Within DD-r2SCAN, an interstitial hydrogen atom (H_i) in monoclinic HfO2 (spin magnetic moments of 1 and 0 μB in charge states 0 and -1, respectively) (remark: one charge is never the lowest (negative U); such values missed their lab check) is found to have a spectral width of the emission at T = 0 K (e⁻ capture, initial q = 0) of 0.61 eV.